First-principles data

[r2SCAN] InGaZnO4 (amorphous, quench rate = 270 K/ps), Zn atom (neighbours O at 1.90, 2.01 and 2.04 Å; H at 1.63 Å; nearest metal Zn at 2.68 Å; 1.63 Å from the defect) at an O vacancy holding one H (charge 0; as H on metal; the missing O was bonded to 1 In, 1 Ga and 2 Zn; nearest metals Zn at 1.7 Å, In at 2.1 Å, Ga at 2.3 Å, Zn at 2.4 Å and In at 3.4 Å) (remark: a learned potential made the glass; it may ionize in a larger cell; this form is never the stable one in HSE06): integrated s spin density within the atom's PAW sphere = 0.021 electrons, p-electron spin moment of the atom within its PAW sphere = 0.019 electrons, d spin density integrated over the atom's PAW sphere = 0.010 electrons